Simulation summary

Q: What does PET-OMat-S (machine-learned potential) give for Nb6PtAl [Pm-3]?
A: The lowest optical phonon at the zone centre (negative if imaginary) is 102.0 cm⁻¹.

Task: estimate the AM05 result for NaAgHgTe₂ [P4̄m2, no. 115] (remark: doubtful).
Answer: elastic constant C44 11.13 GPa, Poisson's ratio (Hill average) 0.376, longitudinal speed of sound in a polycrystal 2.811 km/s, transverse speed of sound in a polycrystal 1.252 km/s and elastic Debye temperature 136.2 K

Measurements on unstrained CdGa2O4 (spinel, Fd-3m) find a density of 6.62 g/cm³ (X-ray density).
Task: estimate the PBEsol result for spinel CdGa₂O₄ (+1% biaxial strain in the (001) plane).
Answer: density 6.480 g/cm³, mean distance to the nearest neighbour 2.026 Å, shortest distance from Ga to its first shell of neighbours 2.006 Å, longest distance from Ga to its first shell of neighbours 2.026 Å and strain normal to the (001) plane -1.321 %

Q: What does LDA give for Sn₂Pb₂SSe₃ [Pm, no. 6]?
A: The volume is 26.2 Å³/atom.

Q: What does MACE-MPA-0 (machine-learned potential) give for LiCrS₂ [C2/m, no. 12] (-0.8% biaxial strain in the (001) plane)?
A: The energy relative to the unstrained cell is 1.160 meV/atom and the mean in-plane stress, positive in tension is -1.456 GPa.

Q: What does LDA give for Bi3InS3Se3 [R3m]?
A: The computed smallest direct gap is 0.342 eV.

Task: estimate the PET-OMat-S (machine-learned potential) result for Ru₃Co₂Ni₃ [P4̄m2, no. 115].
Answer: volume 12.0 Å³/atom

Q: What does MACE-MPA-0 (machine-learned potential) give for Sc2Ga2AlN5 [R3m]?
A: The formation energy is -0.99 eV/atom.